SnCdSSe [P4/mmm] by MACE-MPA-0 (machine-learned potential) => V/N 24.4 Å³ per atom
1T-HfS2 [P-3m1], +2% isotropic strain within the (0001) plane by PBE+D3(BJ) => softest optical mode frequency at q = 0 (negative if unstable) 146.9 cm^-1, direction-averaged optical dielectric constant 8.523, orientationally averaged refractive index in the long-wavelength limit 2.919 [experiment: unstrained HfS2 (CdI2 type, P-3m1): electronic permittivity 5.3 (in the basal plane, 298 K, infrared reflectance); unstrained HfS2 (P-3m1): refractive index 2.49]
TiZrBa2O6 [P4/mmm] by GGA-PBE => conduction-band effective mass 0.64 m_e
SnMgGe2Sb4 [Cm], +3% axial strain in the [010] direction by r²SCAN (remark: doubtful) => energy relative to the unstrained structure 4.173 meV per atom
ZrSSe [R3m], keeping the SnSSe lattice by HSE06@PBE => computed E_g (direct) 1.167 eV
YScO3 [P63/mmc], at p = 6 GPa by GGA-PBE => lattice parameter a 3.565 Å, unit cell dimension c 12.47 Å, density ρ 4.400 g/cm³, average nearest-neighbor distance 2.163 Å, minimum first-shell distance around O 2.058 Å, d_max from O to its first coordination shell 2.242 Å [experiment: YScO3 (perovskite, Pnma) at ambient pressure: density 4.931 g/cm³ (from unit-cell volume)]
Pb5STe4 [I4/mmm], +2% equibiaxial strain in (001), other strain components zero by AM05 => energy relative to the unstrained structure 9.545 meV per atom, average in-plane stress (σ_xx + σ_yy)/2 (tensile > 0) 2.177 GPa
TaLaO4 [C2/c], keeping the YTaO4 lattice by GGA-PBE => average nearest-neighbor distance 1.965 Å, average of the 8 shortest interatomic distances from the La site 2.412 Å